* Ni1 Pt1 Ta1 (space group C2/m, monoclinic), 2/2 superlattice: SevenNet-l3i5 (machine-learned potential) shear modulus (Hill average) 47.47 GPa, Young's modulus (Hill average) 132.8 GPa, Poisson's ratio (Hill average) 0.398, longitudinal speed of sound in a polycrystal 4.165 km/s, transverse speed of sound in a polycrystal 1.713 km/s, elastic Debye temperature 234.7 K
* NbAl (space group P4/mmm): PBEsol density of states within about 0.4 eV of the Fermi level 0.549 states/eV per atom, elastic constant C11 318.3 GPa, elastic constant C12 43.08 GPa, elastic constant C13 111.4 GPa, elastic constant C33 221.3 GPa, elastic constant C44 111.3 GPa